Relaxed structures from a DFT study of these cases:
- tetraisopropoxohafnium adsorbed on Si(100)-(2×1), with one H on each dimer atom
- the reaction Hf(OiPr)4 → HfC12H28O4(H)* (in which the surface's Si-H bond parts, with what it took from the surface in brackets; Hf(OiPr)4 = tetraisopropoxohafnium) on Si(100)-(2×1), with one H on each dimer atom
- the reaction Si-H* + Hf(OiPr)4 → Si-OiPr* + HfH(OiPr)3 (Hf(OiPr)4 = tetraisopropoxohafnium) on Si(100)-(2×1), with one H on each dimer atom
- the reaction Si-H* + Hf(OiPr)4 → Si-Hf(OiPr)3* + iPrOH (Hf(OiPr)4 = tetraisopropoxohafnium) on Si(100)-(2×1), with one H on each dimer atom

They can include metastable forms and reference structures, such as a clean host or a free molecule. Learned potentials proposed many of the starting structures, and made any amorphous part.

A slab (C12H76HfO4Si112), relaxed in r2SCAN+rVV10 with the first 64 atoms held:
205
Lattice="15.3747 0 0 0 15.3747 0 0 0 32.5" pbc="T T F"
H 1.14 0 6.006
H 2.704 0 6.006
H 4.983 0 6.006
H 6.548 0 6.006
H 8.827 0 6.006
H 10.392 0 6.006
H 12.67 0 6.006
H 14.235 0 6.006
H 1.136 3.844 6
H 2.707 3.844 6
H 4.98 3.844 6
H 6.551 3.844 6
H 8.824 3.844 6
H 10.394 3.844 6
H 12.668 3.844 6
H 14.238 3.844 6
H 1.14 7.687 6.006
H 2.704 7.687 6.006
H 4.983 7.687 6.006
H 6.548 7.687 6.006
H 8.827 7.687 6.006
H 10.392 7.687 6.006
H 12.67 7.687 6.006
H 14.235 7.687 6.006
H 1.136 11.531 6
H 2.707 11.531 6
H 4.98 11.531 6
H 6.551 11.531 6
H 8.824 11.531 6
H 10.394 11.531 6
H 12.668 11.531 6
H 14.238 11.531 6
Si 0 0 6.928
Si 3.844 0 6.928
Si 7.687 0 6.928
Si 11.531 0 6.928
Si 0 3.844 6.928
Si 3.844 3.844 6.928
Si 7.687 3.844 6.928
Si 11.531 3.844 6.928
Si 0 7.687 6.928
Si 3.844 7.687 6.928
Si 7.687 7.687 6.928
Si 11.531 7.687 6.928
Si 0 11.531 6.928
Si 3.844 11.531 6.928
Si 7.687 11.531 6.928
Si 11.531 11.531 6.928
Si 0 1.922 8.287
Si 3.844 1.922 8.287
Si 7.687 1.922 8.287
Si 11.531 1.922 8.287
Si 0 5.766 8.287
Si 3.844 5.766 8.287
Si 7.687 5.766 8.287
Si 11.531 5.766 8.287
Si 0 9.609 8.287
Si 3.844 9.609 8.287
Si 7.687 9.609 8.287
Si 11.531 9.609 8.287
Si 0 13.453 8.287
Si 3.844 13.453 8.287
Si 7.687 13.453 8.287
Si 11.531 13.453 8.287
Si 1.922 1.956 9.644
Si 5.765 1.955 9.644
Si 9.609 1.956 9.644
Si 13.453 1.956 9.645
Si 1.922 5.732 9.645
Si 5.765 5.732 9.645
Si 9.61 5.732 9.645
Si 13.452 5.732 9.646
Si 1.922 9.641 9.644
Si 5.764 9.641 9.643
Si 9.61 9.642 9.642
Si 13.453 9.641 9.644
Si 1.922 13.421 9.644
Si 5.765 13.42 9.643
Si 9.61 13.421 9.643
Si 13.453 13.421 9.644
Si 1.921 0.001 10.917
Si 5.764 0 10.917
Si 9.61 0.001 10.918
Si 13.452 0.002 10.918
Si 1.923 7.686 10.919
Si 5.764 7.688 10.917
Si 9.612 7.688 10.915
Si 13.453 7.687 10.919
Si 1.924 3.844 11.089
Si 5.766 3.843 11.088
Si 9.61 3.843 11.088
Si 13.45 3.843 11.09
Si 1.921 11.53 11.083
Si 5.764 11.53 11.082
Si 9.61 11.531 11.081
Si 13.455 11.53 11.083
Si -0.001 0 12.233
Si 3.842 0.003 12.233
Si 7.686 0 12.231
Si 11.531 0.006 12.236
Si 0.001 7.687 12.234
Si 3.844 7.684 12.237
Si 7.689 7.69 12.225
Si 11.531 7.685 12.236
Si -0.001 3.844 12.488
Si 3.846 3.844 12.493
Si 7.688 3.842 12.489
Si 11.529 3.843 12.497
Si 0.001 11.531 12.486
Si 3.841 11.529 12.483
Si 7.687 11.53 12.478
Si 11.533 11.53 12.48
Si -0.002 1.812 13.727
Si 3.847 1.812 13.733
Si 7.686 1.808 13.729
Si 11.525 1.812 13.742
Si 0.001 5.875 13.728
Si 3.851 5.874 13.737
Si 7.689 5.879 13.715
Si 11.527 5.876 13.737
Si 0.002 9.5 13.727
Si 3.844 9.5 13.726
Si 7.687 9.503 13.718
Si 11.531 9.502 13.724
Si 0 13.561 13.727
Si 3.841 13.56 13.719
Si 7.686 13.557 13.718
Si 11.534 13.56 13.716
Si 1.921 1.203 14.946
Si 1.923 6.482 14.948
Si 5.779 6.489 14.945
Si 9.599 6.492 14.945
Si 13.454 6.488 14.947
Si 1.924 8.891 14.947
Si 5.769 8.895 14.94
Si 9.607 8.898 14.939
Si 13.452 8.895 14.944
Si 1.923 14.169 14.945
Si 5.763 14.162 14.937
Si 9.611 14.157 14.933
Si 13.451 14.168 14.944
Si 5.768 1.195 14.95
Si 9.6 1.19 14.955
Si 13.453 1.201 14.951
H 1.914 1.737 16.341
H 5.782 1.722 16.344
H 13.466 1.729 16.348
H 1.913 5.947 16.342
H 5.822 5.961 16.335
H 9.567 5.968 16.338
H 13.463 5.962 16.345
H 1.923 9.426 16.342
H 5.772 9.435 16.332
H 9.605 9.435 16.333
H 13.451 9.429 16.339
H 1.926 13.633 16.339
H 5.755 13.609 16.323
H 9.623 13.597 16.317
H 13.447 13.63 16.338
H 9.572 1.707 16.352
H 11.126 3.94 16.636
H 4.185 4.117 16.939
H 7.77 15.146 17.297
C 11.358 3.752 17.688
H 11.249 2.68 17.873
H 12.398 4.032 17.869
O 5.931 4.003 17.978
C 4.522 4.068 17.988
H 4.276 1.922 18.108
H 4.493 6.216 18.232
O 9.08 4.204 18.294
C 7.774 0.006 18.375
H 10.549 5.608 18.388
H 9.928 0.062 18.47
O 7.643 1.396 18.51
H 2.849 2.839 18.617
C 3.941 2.819 18.633
C 10.42 4.535 18.591
H 5.653 15.044 18.582
C 4.078 5.328 18.712
H 2.989 5.412 18.719
Hf 7.485 3.267 18.878
H 6.643 13.609 18.894
H 9.233 13.856 18.863
C 6.586 14.691 19.025
C 9.098 14.934 18.969
H 4.268 2.756 19.676
H 4.434 5.298 19.745
H 9.127 15.186 20.033
C 10.713 4.277 20.061
H 6.568 14.914 20.095
H 10.616 3.208 20.278
H 11.728 4.586 20.32
H 10.01 4.821 20.695
O 7.281 3.478 20.768
H 7.58 1.14 22.013
H 5.299 2.28 22.112
H 9.05 2.114 22.186
C 7.217 3.255 22.155
H 5.212 4.041 22.29
C 8.014 2.011 22.511
C 5.765 3.148 22.586
H 7.672 4.125 22.651
H 8.004 1.835 23.589
H 5.687 3.033 23.669

A slab (C12H76HfO4Si112), relaxed in r2SCAN+rVV10 with the first 64 atoms held:
205
Lattice="15.3747 0 0 0 15.3747 0 0 0 32.5" pbc="T T F"
H 1.14 0 6.006
H 2.704 0 6.006
H 4.983 0 6.006
H 6.548 0 6.006
H 8.827 0 6.006
H 10.392 0 6.006
H 12.67 0 6.006
H 14.235 0 6.006
H 1.136 3.844 6
H 2.707 3.844 6
H 4.98 3.844 6
H 6.551 3.844 6
H 8.824 3.844 6
H 10.394 3.844 6
H 12.668 3.844 6
H 14.238 3.844 6
H 1.14 7.687 6.006
H 2.704 7.687 6.006
H 4.983 7.687 6.006
H 6.548 7.687 6.006
H 8.827 7.687 6.006
H 10.392 7.687 6.006
H 12.67 7.687 6.006
H 14.235 7.687 6.006
H 1.136 11.531 6
H 2.707 11.531 6
H 4.98 11.531 6
H 6.551 11.531 6
H 8.824 11.531 6
H 10.394 11.531 6
H 12.668 11.531 6
H 14.238 11.531 6
Si 0 0 6.928
Si 3.844 0 6.928
Si 7.687 0 6.928
Si 11.531 0 6.928
Si 0 3.844 6.928
Si 3.844 3.844 6.928
Si 7.687 3.844 6.928
Si 11.531 3.844 6.928
Si 0 7.687 6.928
Si 3.844 7.687 6.928
Si 7.687 7.687 6.928
Si 11.531 7.687 6.928
Si 0 11.531 6.928
Si 3.844 11.531 6.928
Si 7.687 11.531 6.928
Si 11.531 11.531 6.928
Si 0 1.922 8.287
Si 3.844 1.922 8.287
Si 7.687 1.922 8.287
Si 11.531 1.922 8.287
Si 0 5.766 8.287
Si 3.844 5.766 8.287
Si 7.687 5.766 8.287
Si 11.531 5.766 8.287
Si 0 9.609 8.287
Si 3.844 9.609 8.287
Si 7.687 9.609 8.287
Si 11.531 9.609 8.287
Si 0 13.453 8.287
Si 3.844 13.453 8.287
Si 7.687 13.453 8.287
Si 11.531 13.453 8.287
Si 1.922 1.955 9.644
Si 5.766 1.954 9.643
Si 9.609 1.955 9.644
Si 13.453 1.955 9.644
Si 1.922 5.734 9.644
Si 5.765 5.731 9.642
Si 9.61 5.733 9.645
Si 13.452 5.735 9.645
Si 1.922 9.643 9.645
Si 5.765 9.643 9.644
Si 9.609 9.643 9.645
Si 13.453 9.644 9.646
Si 1.922 13.419 9.643
Si 5.765 13.421 9.644
Si 9.61 13.421 9.645
Si 13.452 13.42 9.646
Si 1.924 -0.001 10.917
Si 5.767 0 10.918
Si 9.61 0.002 10.919
Si 13.454 0 10.919
Si 1.92 7.688 10.919
Si 5.762 7.686 10.913
Si 9.61 7.688 10.919
Si 13.451 7.69 10.922
Si 1.922 3.845 11.085
Si 5.765 3.843 11.082
Si 9.611 3.844 11.086
Si 13.453 3.845 11.084
Si 1.921 11.532 11.087
Si 5.765 11.533 11.086
Si 9.609 11.532 11.086
Si 13.453 11.532 11.09
Si 3.846 0.002 12.232
Si 11.531 0.004 12.236
Si -0.001 7.69 12.238
Si 3.843 7.688 12.232
Si 7.683 7.683 12.227
Si 11.529 7.691 12.24
Si 0.003 15.37 12.232
Si 7.689 15.373 12.234
Si -0.001 3.846 12.484
Si 3.845 3.845 12.484
Si 7.686 3.841 12.483
Si 11.533 3.842 12.489
Si 0.001 11.535 12.492
Si 3.843 11.535 12.488
Si 7.687 11.534 12.487
Si 11.529 11.533 12.492
Si 0.003 1.813 13.715
Si 3.846 1.816 13.724
Si 7.689 1.812 13.725
Si 11.538 1.814 13.734
Si 3.843 5.875 13.726
Si 7.682 5.87 13.721
Si 11.533 5.873 13.729
Si 15.373 5.876 13.73
Si -0.001 9.504 13.732
Si 3.843 9.501 13.724
Si 7.68 9.496 13.715
Si 11.526 9.504 13.738
Si 0.001 13.564 13.736
Si 3.843 13.567 13.728
Si 7.689 13.563 13.733
Si 11.533 13.566 13.728
Si 1.922 1.214 14.941
Si 5.767 1.206 14.946
Si 9.61 1.21 14.948
Si 13.466 1.206 14.946
Si 1.922 6.483 14.947
Si 5.764 6.482 14.944
Si 9.604 6.472 14.939
Si 1.924 8.89 14.945
Si 5.764 8.89 14.943
Si 9.593 8.876 14.935
Si 1.925 14.185 14.947
Si 5.765 14.173 14.948
Si 9.613 14.176 14.949
Si 13.451 14.172 14.95
Si 13.452 6.487 14.953
Si 13.452 8.895 14.951
H 5.768 1.743 16.339
H 1.92 1.751 16.334
H 9.597 1.753 16.34
H 13.497 1.765 16.326
H 1.924 5.95 16.342
H 5.767 5.948 16.339
H 9.6 5.945 16.337
H 13.453 5.952 16.347
H 1.939 9.422 16.339
H 5.77 9.427 16.337
H 9.55 9.388 16.334
H 13.457 9.437 16.342
H 5.764 13.64 16.343
H 9.618 13.643 16.344
H 13.432 13.615 16.332
H 1.939 13.674 16.345
H 11.269 10.573 17.167
H 1.126 11.72 17.197
H 11.718 0.484 17.373
H 9.548 12.084 18.098
H 14.913 10.13 18.211
C 11.272 10.787 18.246
C 0.875 11.826 18.264
O 15.219 12.782 18.364
C 11.842 0.418 18.468
H 9.157 10.408 18.51
O 12.179 11.84 18.46
H 13.129 2.144 18.6
H 11.402 2.517 18.741
H 12.739 9.261 18.692
H 1.187 9.724 18.714
C 9.876 11.214 18.669
H 2.388 13.313 18.66
H 10.345 14.251 18.678
O 12.913 14.915 18.725
H 9.706 0.52 18.823
H 11.061 8.705 18.792
C 0.4 10.478 18.786
H 2.948 11.642 18.86
C 12.179 1.797 19.006
C 11.73 9.545 18.993
C 2.104 12.32 19.01
Hf 13.461 13.101 19.124
C 10.553 15.25 19.065
H 9.876 11.475 19.73
H 0.106 10.569 19.837
H 12.263 1.759 20.095
H 11.732 9.738 20.069
H 1.89 12.379 20.08
H 10.642 15.191 20.153
O 13.571 12.878 21.027
H 13.909 15.308 22.075
H 0.485 13.649 22.18
C 13.768 13.181 22.386
H 12.268 14.735 22.4
H 0.156 11.939 22.512
C 15.229 12.961 22.748
C 13.318 14.605 22.667
H 13.149 12.487 22.973
H 13.441 14.85 23.723
H 0.023 13.136 23.813

A slab (C12H76HfO4Si112), relaxed in r2SCAN+rVV10 with the first 64 atoms held:
205
Lattice="15.3747 0 0 0 15.3747 0 0 0 32.5" pbc="T T F"
H 1.14 0 6.006
H 2.704 0 6.006
H 4.983 0 6.006
H 6.548 0 6.006
H 8.827 0 6.006
H 10.392 0 6.006
H 12.67 0 6.006
H 14.235 0 6.006
H 1.136 3.844 6
H 2.707 3.844 6
H 4.98 3.844 6
H 6.551 3.844 6
H 8.824 3.844 6
H 10.394 3.844 6
H 12.668 3.844 6
H 14.238 3.844 6
H 1.14 7.687 6.006
H 2.704 7.687 6.006
H 4.983 7.687 6.006
H 6.548 7.687 6.006
H 8.827 7.687 6.006
H 10.392 7.687 6.006
H 12.67 7.687 6.006
H 14.235 7.687 6.006
H 1.136 11.531 6
H 2.707 11.531 6
H 4.98 11.531 6
H 6.551 11.531 6
H 8.824 11.531 6
H 10.394 11.531 6
H 12.668 11.531 6
H 14.238 11.531 6
Si 0 0 6.928
Si 3.844 0 6.928
Si 7.687 0 6.928
Si 11.531 0 6.928
Si 0 3.844 6.928
Si 3.844 3.844 6.928
Si 7.687 3.844 6.928
Si 11.531 3.844 6.928
Si 0 7.687 6.928
Si 3.844 7.687 6.928
Si 7.687 7.687 6.928
Si 11.531 7.687 6.928
Si 0 11.531 6.928
Si 3.844 11.531 6.928
Si 7.687 11.531 6.928
Si 11.531 11.531 6.928
Si 0 1.922 8.287
Si 3.844 1.922 8.287
Si 7.687 1.922 8.287
Si 11.531 1.922 8.287
Si 0 5.766 8.287
Si 3.844 5.766 8.287
Si 7.687 5.766 8.287
Si 11.531 5.766 8.287
Si 0 9.609 8.287
Si 3.844 9.609 8.287
Si 7.687 9.609 8.287
Si 11.531 9.609 8.287
Si 0 13.453 8.287
Si 3.844 13.453 8.287
Si 7.687 13.453 8.287
Si 11.531 13.453 8.287
Si 1.922 1.957 9.64
Si 5.767 1.954 9.645
Si 9.608 1.953 9.646
Si 13.453 1.955 9.643
Si 1.922 5.733 9.643
Si 5.766 5.733 9.646
Si 9.608 5.732 9.646
Si 13.453 5.733 9.644
Si 1.922 9.641 9.642
Si 5.766 9.643 9.646
Si 9.609 9.643 9.646
Si 13.453 9.642 9.644
Si 1.921 13.418 9.641
Si 5.767 13.421 9.646
Si 9.608 13.421 9.647
Si 13.453 13.419 9.643
Si 1.921 0.001 10.907
Si 5.77 0.001 10.922
Si 9.605 0 10.924
Si 13.454 0 10.914
Si 1.922 7.687 10.917
Si 5.767 7.688 10.92
Si 9.608 7.688 10.921
Si 13.452 7.687 10.918
Si 1.922 3.845 11.083
Si 5.767 3.843 11.087
Si 9.608 3.843 11.088
Si 13.453 3.844 11.084
Si 1.923 11.529 11.082
Si 5.768 11.532 11.088
Si 9.607 11.532 11.089
Si 13.452 11.531 11.085
Si 0.003 0.003 12.225
Si 3.839 0 12.222
Si 0 7.688 12.234
Si 3.843 7.686 12.233
Si 7.687 7.69 12.241
Si 11.531 7.687 12.235
Si 11.534 15.372 12.23
Si 7.687 0.003 12.25
Si 0.001 3.844 12.485
Si 3.842 3.843 12.483
Si 7.687 3.839 12.494
Si 11.533 3.842 12.486
Si 0.002 11.53 12.482
Si 3.843 11.531 12.484
Si 7.688 11.535 12.497
Si 11.531 11.532 12.489
Si 0.003 1.812 13.722
Si 3.843 1.809 13.714
Si 11.533 1.81 13.72
Si 0 5.875 13.726
Si 3.842 5.872 13.726
Si 7.687 5.872 13.73
Si 11.532 5.873 13.728
Si 0 9.501 13.727
Si 3.842 9.5 13.725
Si 7.687 9.503 13.738
Si 11.531 9.5 13.728
Si 0.007 13.564 13.713
Si 3.844 13.565 13.715
Si 7.686 13.563 13.746
Si 11.532 13.563 13.729
Si 7.684 1.816 13.75
Si 1.925 1.204 14.94
Si 13.456 1.204 14.94
Si 1.922 6.483 14.946
Si 5.764 6.481 14.945
Si 9.61 6.481 14.947
Si 13.454 6.485 14.946
Si 1.922 8.891 14.946
Si 5.76 8.889 14.948
Si 13.453 8.893 14.946
Si 1.925 14.171 14.938
Si 5.753 14.173 14.95
Si 13.464 14.169 14.933
Si 5.751 1.204 14.953
Si 9.62 1.208 14.952
Si 9.612 8.889 14.952
Si 9.616 14.176 14.956
H 1.927 1.74 16.334
H 5.702 1.733 16.342
H 9.661 1.738 16.343
H 13.459 1.743 16.332
H 1.921 5.948 16.341
H 5.761 5.946 16.34
H 9.612 5.944 16.342
H 13.458 5.952 16.341
H 1.923 9.427 16.34
H 5.742 9.417 16.345
H 9.623 9.417 16.349
H 13.454 9.427 16.341
H 1.92 13.632 16.332
H 5.708 13.636 16.336
H 13.491 13.621 16.32
H 9.634 13.652 16.351
H 7.698 11.922 16.656
H 7.577 3.263 16.965
H 11.667 15.124 17.307
C 7.81 11.632 17.703
H 7.505 10.589 17.806
C 7.596 3.038 18.045
H 8.868 11.714 17.968
O 7.573 1.636 18.189
H 5.453 3.211 18.25
H 9.752 3.176 18.155
H 5.923 12.455 18.295
H 11.23 12.908 18.297
O 7.372 13.874 18.438
C 11.525 15.044 18.398
H 8.914 4.694 18.515
C 8.875 3.61 18.638
H 6.334 4.717 18.565
C 6.977 12.531 18.602
H 12.901 13.387 18.637
C 6.357 3.633 18.692
O 10.178 15.319 18.674
H 13.456 0.54 18.828
H 12.126 1.708 18.758
C 11.855 13.626 18.833
Hf 8.308 0.071 19.065
C 12.406 0.703 19.078
H 8.92 3.384 19.708
H 6.355 3.407 19.761
H 11.668 13.519 19.904
C 7.089 12.127 20.063
H 12.288 0.637 20.162
H 6.733 11.106 20.216
H 8.133 12.18 20.387
H 6.502 12.799 20.691
O 8.112 0.236 20.96
H 7.98 2.652 22.029
H 6.405 1.861 22.202
C 8.08 0.517 22.337
C 7.435 1.874 22.565
H 9.118 0.551 22.697
H 6.307 14.734 22.722
H 7.815 13.817 22.871
C 7.343 14.781 23.066
H 7.426 2.127 23.627
H 7.343 14.957 24.143

A slab (C12H76HfO4Si112), relaxed in r2SCAN+rVV10 with the first 64 atoms held:
205
Lattice="15.3747 0 0 0 15.3747 0 0 0 32.5" pbc="T T F"
H 1.14 0 6.006
H 2.704 0 6.006
H 4.983 0 6.006
H 6.548 0 6.006
H 8.827 0 6.006
H 10.392 0 6.006
H 12.67 0 6.006
H 14.235 0 6.006
H 1.136 3.844 6
H 2.707 3.844 6
H 4.98 3.844 6
H 6.551 3.844 6
H 8.824 3.844 6
H 10.394 3.844 6
H 12.668 3.844 6
H 14.238 3.844 6
H 1.14 7.687 6.006
H 2.704 7.687 6.006
H 4.983 7.687 6.006
H 6.548 7.687 6.006
H 8.827 7.687 6.006
H 10.392 7.687 6.006
H 12.67 7.687 6.006
H 14.235 7.687 6.006
H 1.136 11.531 6
H 2.707 11.531 6
H 4.98 11.531 6
H 6.551 11.531 6
H 8.824 11.531 6
H 10.394 11.531 6
H 12.668 11.531 6
H 14.238 11.531 6
Si 0 0 6.928
Si 3.844 0 6.928
Si 7.687 0 6.928
Si 11.531 0 6.928
Si 0 3.844 6.928
Si 3.844 3.844 6.928
Si 7.687 3.844 6.928
Si 11.531 3.844 6.928
Si 0 7.687 6.928
Si 3.844 7.687 6.928
Si 7.687 7.687 6.928
Si 11.531 7.687 6.928
Si 0 11.531 6.928
Si 3.844 11.531 6.928
Si 7.687 11.531 6.928
Si 11.531 11.531 6.928
Si 0 1.922 8.287
Si 3.844 1.922 8.287
Si 7.687 1.922 8.287
Si 11.531 1.922 8.287
Si 0 5.766 8.287
Si 3.844 5.766 8.287
Si 7.687 5.766 8.287
Si 11.531 5.766 8.287
Si 0 9.609 8.287
Si 3.844 9.609 8.287
Si 7.687 9.609 8.287
Si 11.531 9.609 8.287
Si 0 13.453 8.287
Si 3.844 13.453 8.287
Si 7.687 13.453 8.287
Si 11.531 13.453 8.287
Si 1.924 1.948 9.649
Si 5.766 1.957 9.646
Si 13.452 1.957 9.643
Si 1.918 5.737 9.637
Si 5.765 5.731 9.644
Si 9.612 5.732 9.639
Si 13.453 5.733 9.644
Si 1.919 9.637 9.637
Si 5.766 9.642 9.647
Si 9.612 9.635 9.638
Si 13.453 9.643 9.646
Si 1.925 13.432 9.65
Si 5.765 13.418 9.645
Si 9.608 13.427 9.648
Si 13.453 13.421 9.645
Si 9.607 1.945 9.65
Si 13.452 0.002 10.918
Si 1.921 7.687 10.916
Si 5.765 7.686 10.919
Si 9.611 7.684 10.915
Si 13.453 7.688 10.919
Si 5.766 15.372 10.915
Si 9.588 15.371 10.947
Si 1.949 0.003 10.951
Si 5.764 3.846 11.087
Si 9.613 3.846 11.074
Si 13.452 3.845 11.086
Si 1.913 3.851 11.07
Si 1.91 11.526 11.066
Si 5.767 11.532 11.09
Si 9.622 11.525 11.067
Si 13.452 11.533 11.089
Si 0.002 0.007 12.233
Si 11.529 0.002 12.238
Si 0.001 7.688 12.235
Si 3.841 7.687 12.234
Si 7.691 7.679 12.231
Si 11.531 7.687 12.234
Si 3.886 0.025 12.28
Si 7.651 0.007 12.271
Si 0 3.844 12.484
Si 3.822 3.845 12.465
Si 7.701 3.831 12.473
Si 11.529 3.843 12.483
Si 0.001 11.533 12.487
Si 3.819 11.527 12.464
Si 7.714 11.525 12.467
Si 11.529 11.533 12.491
Si 0.002 1.817 13.731
Si 7.649 1.825 13.738
Si 11.527 1.816 13.729
Si 3.877 1.855 13.745
Si 0.001 5.874 13.727
Si 3.84 5.865 13.716
Si 7.691 5.858 13.716
Si 11.53 5.873 13.727
Si 0.001 9.502 13.729
Si 3.841 9.504 13.723
Si 7.693 9.498 13.716
Si 11.53 9.5 13.728
Si 7.723 13.548 13.729
Si 0 13.569 13.722
Si 3.813 13.553 13.72
Si 11.532 13.567 13.735
Si 1.937 1.221 14.938
Si 9.592 1.228 14.937
Si 13.452 1.21 14.947
Si 1.926 6.48 14.944
Si 5.767 6.469 14.925
Si 9.605 6.477 14.944
Si 13.453 6.482 14.945
Si 1.924 8.889 14.947
Si 5.768 8.875 14.925
Si 9.607 8.885 14.944
Si 13.453 8.891 14.946
Si 13.457 14.176 14.949
Si 5.764 13.226 14.98
Si 1.911 14.181 14.955
Si 9.622 14.191 14.969
Si 5.765 1.712 15.139
H 5.765 11.733 15.062
H 5.823 3.131 15.652
H 1.922 1.741 16.34
H 13.453 1.742 16.344
H 9.604 1.772 16.327
H 1.927 5.943 16.34
H 9.606 5.943 16.34
H 13.454 5.949 16.341
H 5.767 5.955 16.325
H 1.926 9.424 16.343
H 5.776 9.385 16.331
H 9.601 9.423 16.339
H 13.453 9.425 16.342
H 1.911 13.611 16.33
H 13.462 13.64 16.344
H 9.616 13.64 16.359
H 4.037 11.571 16.628
O 5.762 13.662 16.641
H 4.208 3.825 17.022
H 6.476 11.751 17.006
C 5.804 12.443 17.523
Hf 5.373 0.407 17.613
C 4.419 11.846 17.614
O 4.702 2.14 18.036
C 4.33 3.497 18.066
H 3.736 12.56 18.071
H 1.221 15.232 18.11
H 6.373 4.18 18.172
H 4.456 10.937 18.217
H 2.233 3.042 18.321
O 3.846 14.865 18.412
O 7.011 0.365 18.594
H 9.552 1.196 18.644
C 5.434 4.315 18.711
H 5.179 5.377 18.702
H 7.4 13.216 18.748
H 9.463 14.806 18.706
C 3.002 3.659 18.787
H 2.677 4.7 18.754
C 6.412 12.774 18.862
H 1.497 13.672 18.898
C 1.527 14.755 19.041
C 9.298 0.345 19.279
H 6.512 11.839 19.418
H 5.777 13.444 19.443
C 2.923 15.202 19.436
H 2.922 0.92 19.551
C 7.85 0.444 19.725
H 5.576 3.999 19.747
H 3.103 3.361 19.834
H 0.807 15.02 19.819
H 7.788 2.589 19.858
H 9.967 0.341 20.142
H 7.619 14.959 20.373
C 7.571 1.726 20.489
H 3.392 13.484 20.655
C 3.373 14.573 20.745
H 6.522 1.775 20.788
H 4.377 14.915 21.01
H 8.191 1.781 21.386
H 2.696 14.839 21.559
